Calculated properties

K2BiNbO6 (Fm-3m)
functional: DFT-PBE
crystallographic density D_x: 5.634 g/cm³
mean NN distance: 2.193 Å
lattice parameter a: 8.249 Å
mean separation ⟨d⟩ between potassium and its 3 closest neighbors: 2.917 Å

ordered Hf₀.₅Ti₀.₅Si₂ (#22)
functional: DFT-PBE
ΔE_f: -0.50 eV/atom

Co, (110)-oriented film, thickness: approx. 9 Å
functional: DFT-PBEsol
magnetization M: 1.68 Bohr magnetons per atom

SnSSe (P21/m), sheet, 1 layer
functional: PBE+D3(BJ)
E_vac − E_CBM: 5.19 eV

ordered ZnIn₀.₅Al₁.₅O₄ (#8), lithium-for-zinc substitution (site 2 of 2), 1/4 substitution
functional: DFT-PBE
ΔE_sub: 0.55 eV

ordered InP₀.₅Sb₀.₅ (#156)
functional: DFT-PBE
remark: without LO-TO splitting
top zone-centre optical mode: 279 cm^-1

hexagonal CdSe, (101̄0) surface, 3.7-Å-thick slab
functional: HSEsol
computed lowest direct band-gap energy E_dir: 2.668 eV
observed: bulk CdSe (P63mc): band gap = 1.7 eV (300 K)

ordered Ge₀.₅Si₀.₅O₂ (#65), neutral hydrogen interstitial defect, pure-element reservoirs, 24-atom supercell
functional: PET-OMat-S (machine-learned potential)
formation energy: 1.52 eV

Li5TlIn (R3m)
functional: DFT (LDA)
average volume per atom: 16.9 Å3/atom

SnSi₂Ge₃ (#119), (100) surface, 4.1 Å layer with hydrogen surface passivation
functional: DFT-PBEsol
ionization potential: 4.67 eV

RuRhAl₂ intermetallic (#123)
functional: DFT-PBEsol
ΔE_f: -0.89 eV/atom

Cd₂Mn₃O₈ (cadmium manganese oxide) (#186), neutral cadmium vacancy (6-fold site), 26-atom host supercell
functional: DFT-PBE
computed width of the largest electronic gap close to E_F: 0.499 eV
computed energy separation between the highest filled and lowest empty states: 0.000 eV